## reaction CH3C(CH2)CH2* → tmm* + H* on Hf/N-terminated HfN(100), tmm: trimethylenemethane
r2SCAN+rVV10//rev-vdW-DF2 results
remark: the same calculation in rev-vdW-DF2 missed its lab check
activation energy (Ea) relative to the adsorbed reactant state: 1.25 eV

## the reaction PtF2* → PtF* + F* on Pt(111)
RPBE//rev-vdW-DF2 results
activation energy (Ea) relative to the adsorbed reactant state: 0.06 eV